tetragonal FeCuP (P4/nmm, No. 129) was studied in DFT (LDA) (remark: doubtful: it includes the strain energy of another functional's geometry), where its energy of formation equals -0.39 eV/atom.
Within DFT-r2SCAN, orthorhombic K3H2F (Immm, No. 71) is found to have a computed band gap of 4.22 eV.